At the HSE06 hybrid DFT level, S-site As in hexagonal La2O2S (biaxial ε∥ = +3% on (0001), 16.7% As) shows a net spin moment of the cell of 1 μB and a largest spin moment on one atom of 0.351 μB. At the r2SCAN meta-GGA level, the (10-10) face of MoSc6As2 in P-62m, No. 189 (6.3-Å-thick slab) shows a work function of 2.95 eV. According to r2SCAN meta-GGA, Al2Co10Mo2NbTa in Imm2, No. 44 has a density of 9.642 g/cm³, a mean distance to the nearest neighbour of 2.455 Å, a lattice constant a of 5.282 Å, a lattice constant b of 8.271 Å, a lattice constant c of 8.744 Å and a mean distance from Ta to its 12 nearest neighbours of 2.584 Å. According to HSE06 hybrid DFT, ZrAlSe in P4/nmm, No. 129 has a density of states within about 0.4 eV of the Fermi level of 0.553 states/eV per atom. At the MACE-MPA-0 (machine-learned potential) level, LiO2 in Pbca, No. 61 (remark: doubtful: it relaxed to a cell whose proportions differ from the given one's by over 8%) shows a formation energy of -1.04 eV per atom. According to MACE-MPA-0 (machine-learned potential), Pt-site Ca in L12 Ni3Pt in Pm-3m, No. 221 (on 1 of 8 sublattice sites) has a substitution energy of 1.20 eV. At the DFT (PBEsol) level, Hg substituting for In (site 2 of 4) in In4Ga2AsSb5 in P3m1 (1 in 12) shows a substitution energy of 0.59 eV. At the HSE06 hybrid DFT level, Sr-site Ca (18-fold site) in In2Ag9Sr3 in C2/m, No. 12 (on 1 of 6 sublattice sites) shows a substitution energy of 0.28 eV. At the r2SCAN+SOC level, In-site Al in InZn2Ca2 in P4/mbm, No. 127 (on 1 of 6 sublattice sites) shows a density of states within about 0.4 eV of the Fermi level of 0.550 states/eV per atom. At the r2SCAN+D4 level, the (11-20) face of AuNa2Rb3Sb2 in R-3m, No. 166 (11.5-Å-thick slab) shows a surface energy of 0.38 J/m². According to PET-OMat-S (machine-learned potential), the (101) face of WTa5 in P4/mmm, No. 123 (12.4-Å-thick slab) has a surface energy of 2.73 J/m². According to r2SCAN meta-GGA, Nb4B2SnSe in Amm2, No. 38 (remark: doubtful: the average over energy may be far from the value at the Fermi level itself, and can even change the other way) has a density of states within about 0.4 eV of the Fermi level of 0.384 states/eV per atom. According to WC, MoTi5C6 in C2/m, No. 12 has a density of states within about 0.4 eV of the Fermi level of 0.289 states/eV per atom. At the HSE06 hybrid DFT level, SnRhCoSc in Pmmm, No. 47 shows a bulk modulus of 132 GPa. At the DFT (PBEsol) level, a neutral Ge monovacancy in PtCuCaGe2 in I-4m2, No. 119 (25-atom supercell) shows a density of states within about 0.4 eV of the Fermi level of 0.416 states/eV per atom. At the r2SCAN meta-GGA level, IrFeCa2O6 in C2/m, No. 12 (remark: not the ground state) shows a largest spin moment on one atom of 3.951 μB. According to HSE06 hybrid DFT, Sn-site Ge in A15 SnTa3 (on 1 of 8 sublattice sites) has a substitution energy of -0.40 eV. At the r2SCAN meta-GGA level, the (100) face of GaBa2AsP in Pmmn, No. 59 (6.4-Å-thick slab) shows a mean distance to the nearest neighbour of 2.713 Å, a distance between the film's outermost nuclei of 4.712 Å and a shortest distance between two atoms of 2.248 Å. According to r2SCAN meta-GGA, the (101) face of Ni2Ba3O6 in I4/mmm, No. 139 (3.8-Å-thick slab) has a mean distance to the nearest neighbour of 2.066 Å, a distance between the film's outermost nuclei of 2.681 Å and a shortest distance between two atoms of 1.828 Å. At the r2SCAN meta-GGA level, the (010) surface of In2Au2Sn in P21/m (7.1 Å film) shows a surface energy of 0.67 J/m². At the HSE06 hybrid DFT level, CsRb3Cu2As2 in Pm shows a theoretical widest gap near the Fermi level of 1.559 eV and a theoretical gap between filled and empty levels of 1.559 eV. At the HSE03 level, Zn2Cu4SiGeSe8 in Amm2, No. 38 shows a theoretical band gap of 0.81 eV. At the r2SCAN+D3(BJ)-ATM level, a sheet of W4MoS6Te4 in Cm (2 layers) (remark: doubtful) shows an electron affinity of 3.51 eV. According to r2SCAN meta-GGA, a (100) film of Mg2LaZn2 (about 9 Å thick (on the ordered crystal's own axes), with Ce for the outermost La) (remark: doubtful: the cell isn't fully relaxed) has a density of states within about 0.2 eV of the Fermi level of 0.811 states/eV per atom, a spin polarisation near the Fermi level of 27.54 % and a largest spin moment on one atom of 1.198 μB.